{"formula": "F-terminated Si(111) with one F per top-layer Si atom", "case": "etch step (*Si)3Si• + C2F6(g) → (*Si)3SiF + CF3(CF2)(g) (the dangling bond taking F from C2F6), 1.15 nm² cell", "xc": "r²SCAN+rVV10", "length of the new Si-F bond in the product [Å]": 1.60}
{"formula": "SiO₂(101) surface in the α-cristobalite phase with a silanol number of 4.9 OH/nm² (single silanols)", "case": "etch step (*O)3SiBr + HF(g) + H2O(g) → (*O)3SiF + HBr(g) + H2O(g) (HF replacing Br, with H2O as the proton's relay), 1.63 nm² cell", "xc": "r²SCAN+rVV10", "length of the new Si-F bond in the product [Å]": 1.58}